Computed values

r2SCAN run on NbRu2Zn (P4/mmm, No. 123) finished: total magnetic moment per atom = 0.00 μ_B/atom
HSE06 run on Bi2WO6 (Aea2, No. 41) finished: total magnetic moment per atom = 0.00 μ_B/atom
r2SCAN run on high-temperature BaGeO3 finished: total magnetic moment per atom = 0.00 μ_B/atom
r2SCAN+rVV10 run on YInSe3 (Cmc2_1, No. 36) finished: total magnetic moment per atom = 0.00 μ_B/atom
r2SCAN run on LiSnTe2 (R-3m, No. 166) finished: total magnetic moment per atom = 0.00 μ_B/atom
PBEsol run on HfTi2N3 (Immm, No. 71) finished: total magnetic moment per atom = 0.00 μ_B/atom
r2SCAN run on Fe8Co2Si (C2/m, No. 12) finished: total magnetic moment per atom = 2.21 μ_B/atom
HSE06 run on SrCa4O5 (I4/m) finished: total magnetic moment per atom = 0.00 μ_B/atom
HSE06 run on Ga7BN8 (Cm, No. 8) finished: total magnetic moment per atom = 0.00 μ_B/atom
r2SCAN+rVV10 run on K2Pd3Se4 (Fddd) finished: total magnetic moment per atom = 0.00 μ_B/atom
r2SCAN run on Y2CTe (R-3m, No. 166) finished: total magnetic moment per atom = 0.00 μ_B/atom
r2SCAN run on TiS2 (P-3m1, No. 164) finished: total magnetic moment per atom = 0.00 μ_B/atom
r2SCAN run on Ni2ZnP (Pnma, No. 62) finished: total magnetic moment per atom = 0.00 μ_B/atom
r2SCAN run on ordered Mg0.25Cd0.75Se (P-43m, No. 215) finished: total magnetic moment per atom = 0.00 μ_B/atom
r2SCAN run on Pt6B (C2/c, No. 15) finished: total magnetic moment per atom = 0.00 μ_B/atom
r2SCAN run on half-Heusler ZrNiSn (F-43m, No. 216) finished: total magnetic moment per atom = 0.00 μ_B/atom
r2SCAN run on CaAg2In (Fm-3m, No. 225) finished: total magnetic moment per atom = 0.00 μ_B/atom
r2SCAN run on K2MgSnO4 (I-4, No. 82) finished: total magnetic moment per atom = 0.00 μ_B/atom
r2SCAN+rVV10 run on Zr5Sn3C (P6_3/mcm, No. 193) finished: total magnetic moment per atom = 0.00 μ_B/atom
HSE06 run on Cu16Cd7BeSi8S32 (Cm, No. 8) finished: total magnetic moment per atom = 0.00 μ_B/atom
r2SCAN run on ZrFeSb (F-43m, No. 216) finished: total magnetic moment per atom = 0.33 μ_B/atom
r2SCAN run on U2ScNi9 (R3m) (remark: the magnetic order is undecided) finished: total magnetic moment per atom = 0.25 μ_B/atom
r2SCAN run on Ni5Rh4 (I4/mmm, No. 139) finished: total magnetic moment per atom = 0.91 μ_B/atom
r2SCAN run on Hf2BeAl3 (R-3m) finished: total magnetic moment per atom = 0.00 μ_B/atom
r2SCAN+rVV10 run on Ca2HgSe3 (Cc, No. 9) finished: total magnetic moment per atom = 0.00 μ_B/atom
r2SCAN run on Ga5Pb (Cmmm, No. 65) finished: total magnetic moment per atom = 0.00 μ_B/atom
r2SCAN run on SrY7Mo8F48 (R-3, No. 148) (remark: the magnetic order is undecided) finished: total magnetic moment per atom = 0.01 μ_B/atom
r2SCAN+rVV10 run on Pm4HgSe3 (I4/mmm, No. 139) (remark: 4f moments left out) finished: total magnetic moment per atom = 0.00 μ_B/atom
r2SCAN+U+rVV10 run on Mn2Sb3O6Cl (P2/c, No. 13) finished: total magnetic moment per atom = 0.00 μ_B/atom
r2SCAN+U run on Sr2PbV2O8 (R3m, No. 160) finished: total magnetic moment per atom = 0.00 μ_B/atom
r2SCAN+rVV10 run on Cs2LiVO4 (Cmc2_1, No. 36) finished: total magnetic moment per atom = 0.00 μ_B/atom
r2SCAN run on La2Pd6B (R-3m, No. 166) finished: total magnetic moment per atom = 0.00 μ_B/atom